Computed values

r2SCAN meta-GGA gives a neutral Nb vacancy in NbO (Pm-3m) (24-atom cell) (remark: doubtful: the average over energy may be far from the value at the Fermi level itself, and can even change the other way) a near-Fermi-level density of states (DOS, window half-width ≈ 0.4 eV) of 0.332 states/eV per atom.
DFT (PBE) gives W3MoSi8 (P2/m) a near-Fermi-level density of states (DOS, window half-width ≈ 0.4 eV) of 0.134 states/eV per atom.
DFT-LDA gives Ta_Nb in NbWO4 (P-6m2) (1/4 substitution) a near-Fermi-level density of states (DOS, window half-width ≈ 0.4 eV) of 0.326 states/eV per atom.
DFT (PBE) gives a (100) slab of Mg3Zn2O5 (C2/m) (film thickness 17.3 Å) an electron affinity (EA) of 4.0 eV.